First-principles data

* cubic Ru2FeSi [Fm-3m]: r2SCAN largest local moment 3.21 μ_B, μ0M 0.94 T, magnitude of the spin polarization at the Fermi level 80 %, energy of the lowest non-ferromagnetic order relative to the ferromagnetic state 107 meV per magnetic atom [experimental value: ordered moment = 3.7 μB (Heusler, L21/B2, for Fe, 4.2 K)]
* monoclinic Sc10O6Se9 [C2/m]: r2SCAN+rVV10 Young's modulus (Y) 141 GPa
* orthorhombic NaTl2Cl3 [Cmmm]: r2SCAN density 5.18 g/cc, ΔE vs. competing phases 26 meV/atom
* MgBe2Se3 [Cc]: r2SCAN density 3.88 g/cc, ΔE vs. competing phases 51 meV/atom, cohesive energy per atom 3.88 eV atom⁻¹
* rhombohedral La6MoO12 [R-3]: HSE06 computed smallest direct band-gap energy Eg,dir 3.93 eV, density 6.18 g/cc, ΔE vs. competing phases 17 meV/atom
* Rb2Sn2O3 [P42/nnm], (100) surface: r2SCAN surface energy per unit area 0.48 J/m^2
* TiV2O7 [Pa-3]: DD-RSH-CAM computed excess of the smallest direct bandgap over the fundamental bandgap at the DD-RSH-CAM level 0.01 eV
* MgHf2N3 [P-3m1], spin-orbit: if heavy: Ziman's formula (on r2SCAN's electron-phonon coupling, with PBEsol's spin-orbit correction) d ln ρe-ph/dT at T = 300 K (r2SCAN, SOC-corrected where applicable) 0.394 % per K